Computed values

cubic KCu3TiSe4 (P-43m) was studied in HSE06 hybrid DFT, where its magnetization M equals 0.00 μB/atom.
Ba2Sr3Bi3 (P63/mcm) was studied in r2SCAN meta-GGA (remark: the magnetic order is undecided), where its magnetization M equals 0.11 μB/atom.
Within r²SCAN+rVV10, orthorhombic Cs2AgTaTe4 (Fddd) is found to have a magnetization M of 0.00 μB/atom.
Within r2SCAN meta-GGA, orthorhombic TaPt2 (Cmcm) is found to have a magnetization M of 0.00 μB/atom.
orthorhombic Sc2Hg3In3 (Pmmm) was studied in r2SCAN meta-GGA, where its magnetization M equals 0.00 μB/atom.
Within r2SCAN meta-GGA, tetragonal PtGaO4 (I41md) is found to have a magnetization M of 0.17 μB/atom.
Within r2SCAN meta-GGA, monoclinic Bi2O2(C4O4) (C2/m) is found to have a magnetization M of 0.00 μB/atom.
Within r2SCAN meta-GGA, CuSe2 (Pa-3) is found to have a magnetization M of 0.00 μB/atom.
Within r2SCAN meta-GGA, orthorhombic La2CdGe3 (Fmmm) is found to have a magnetization M of 0.00 μB/atom.
Within vdW-DF-cx, orthorhombic BaCaSi (Pnma) is found to have a magnetization M of 0.00 μB/atom.
Within HSE06+D3, orthorhombic Cu2ZnSiTe4 (Pmn21) is found to have a magnetization M of 0.00 μB/atom.
cubic Zn4Se3S (P-43m) was studied in r²SCAN+rVV10, where its magnetization M equals 0.00 μB/atom.
cubic Ba2GdWO6 (Fm-3m) was studied in r2SCAN meta-GGA (remark: the magnetic order is undecided), where its magnetization M equals 0.80 μB/atom.
hexagonal Er2Ni12As7 (P-6) was studied in r2SCAN meta-GGA (remark: 4f moments left out), where its magnetization M equals 0.00 μB/atom.
Bi7Ta3O18 (C2/m) was studied in r2SCAN meta-GGA, where its magnetization M equals 0.00 μB/atom.
Within r2SCAN meta-GGA, monoclinic NaCrP2S6 (P21/c) is found to have a magnetization M of 0.00 μB/atom.
Within optB86b-vdW, Pd3Se4 (R-3m) is found to have a magnetization M of 0.00 μB/atom.
CsAu3Pb4 (Cmcm) was studied in r2SCAN meta-GGA, where its magnetization M equals 0.00 μB/atom.
Within r2SCAN meta-GGA, Sc2InS (P63/mmc) is found to have a magnetization M of 0.00 μB/atom.
Within optB86b-vdW, rhombohedral ScInS3 (R3m) is found to have a magnetization M of 0.00 μB/atom.
Within r2SCAN meta-GGA, In3AlO6 (R-3) is found to have a magnetization M of 0.00 μB/atom.
Within HSEsol, monoclinic Ge2TeSe (Pm) is found to have a magnetization M of 0.00 μB/atom.
Within r²SCAN+U, cubic CaZn3Ti4O12 (Im-3) is found to have a magnetization M of 0.00 μB/atom.
BiIn3S6 (P21/m) was studied in HSE06 hybrid DFT, where its magnetization M equals 0.00 μB/atom.